{"compound": "RuO4 adsorbate on the clean (111) surface of platinum", "system": "non-dissociative adsorption, θ = 0.94 nm⁻²", "method": "r2SCAN+rVV10", "closest bonding distance of adsorbate O to surface Pt [angstrom]": 2.02, "maximum adsorption-induced Ru–O bond length change [angstrom]": 0.109}